DFT results

Q: What does r2SCAN+rVV10 give for an m-HfO2 (100) slab in vacuum (P21/c, 6 cation layers) (with 1 × (O added as a peroxide) on each face per 27 Å² cell) (remark: not checked against measurements; the k-mesh can miss a band edge)?
A: The ionization energy (IE) on the side with the higher vacuum energy is 7.70 eV, the depth of the valence band maximum below the lower of the two surface vacuum levels is 6.78 eV, the EA (higher-vacuum-level surface) is 4.43 eV, the E_vac − E_CBM on the side where the vacuum level is lower is 3.51 eV and the calculated band gap (counting any surface states) is 3.27 eV.

Task: estimate the r2SCAN+rVV10 result for free-standing rs-MgO(100) (bulk space group Fm-3m, thickness of 6 cation layers) (bare) (remark: the same calculation in HSE06 missed its lab check; the k-mesh can miss a band edge).
Answer: ionisation energy I from bulk Ev (mean of top and bottom faces) 5.46 eV

Q: What does r2SCAN+rVV10 give for an unsupported 8-cation-layer (011) slab cleaved from ferroelectric o-ZrO2 (Pca21) (polar axis c, with 4 H2O taken up on each face per 38 Å² cell) (remark: the same calculation in HSE06 missed its lab check; some molecules are loosely bound and turn easily; sensitive to the arrangement of H; the k-mesh can miss a band edge)?
A: The ionisation energy from the bulk band edge (polarisation's positive face) is 5.85 eV and the bulk-referenced ionization potential of the negatively polarized surface is 6.72 eV.

Q: What does one-shot HSE06 on r2SCAN+rVV10 orbitals and geometries give for an unsupported 8-cation-layer (101) slab cleaved from ferroelectric o-Hf0.5Zr0.5O2 (Pca21) (polar axis c, Hf and Zr in alternate planes, with 1 × (NH2⁻ added on the positive face and H⁺ added on the negative face) per 37 Å² cell) (remark: not checked against measurements; sensitive to the arrangement of H; the k-mesh can miss a band edge)?
A: The IE (positive polar face) is 6.89 eV, the ionization energy of the negative polar surface is 6.47 eV, the depth of the conduction band minimum below the vacuum level of the positive polar face is 1.74 eV, the electron affinity (negative polarization face) is 1.32 eV and the calculated band gap (counting any surface states) is 5.15 eV.

Task: estimate the one-shot HSE06 on r2SCAN+rVV10 orbitals and geometries result for a wurtzite GaN (11-20) slab model (space group P63mc, 10 cation layers, no substrate) (with 3 HF taken up on each face per 29 Å² cell) (remark: this method missed its lab check; some molecules are loosely bound and turn easily; sensitive to the arrangement of H; the k-mesh can miss a band edge).
Answer: bulk-based ionization potential (IP) of the surface with higher E_vac 8.31 eV and IE from the bulk valence band edge (lower-E_vac face) 7.04 eV

Task: estimate the r2SCAN+rVV10 result for a freestanding (001)-oriented film of θ-phase Al2O3 (C2/m, 6 cation layers thick) (indexed on a 11.8 × 2.9 × 5.6 Å cell, 2×1 cell, with 3 HF taken up on each face per 34 Å² cell) (remark: not checked against measurements; some molecules are loosely bound and turn easily; sensitive to the arrangement of H; the k-mesh can miss a band edge).
Answer: mean ionization potential (IP) of the top and bottom surfaces 8.55 eV, electron affinity χ (two-surface average) 2.76 eV and calculated band gap (counting any surface states) 5.79 eV

Q: What does one-shot HSE06 on r2SCAN+rVV10 orbitals and geometries give for a free-standing rutile (P42/mnm) TiO2(100) slab with 6 cation layers (at +2% biaxial strain, bare) (remark: this method missed its lab check; the k-mesh can miss a band edge)?
A: The ionisation energy I from bulk Ev (mean of top and bottom faces) is 8.30 eV.

Task: estimate the r2SCAN+rVV10 result for free-standing rs-ZnO(100) (bulk space group Fm-3m, thickness of 4 cation layers) (bare) (remark: the same calculation in HSE06 missed its lab check; the k-mesh can miss a band edge).
Answer: ionisation energy I from bulk Ev (mean of top and bottom faces) 5.29 eV

Task: estimate the one-shot HSE06 on r2SCAN+rVV10 orbitals and geometries result for a free-standing (11-20) film of 10 cation layers cut from wurtzite (P63mc) AlN (at -2% biaxial strain, bare) (remark: this method missed its lab check; the k-mesh can miss a band edge).
Answer: ionisation energy I from bulk Ev (mean of top and bottom faces) 6.63 eV

Task: estimate the one-shot HSE06 on r2SCAN+rVV10 orbitals and geometries result for a free-standing (01-11) film of 6 cation layers cut from hexagonal (P-3m1) La2O3 (indexed on a 3.9 × 3.9 × 6.1 Å cell, 2×1 cell, with 1 H2O taken up on each face per 55 Å² cell) (remark: this method missed its lab check; sensitive to the arrangement of H; the k-mesh can miss a band edge).
Answer: ionisation energy I from bulk Ev (mean of top and bottom faces) 6.06 eV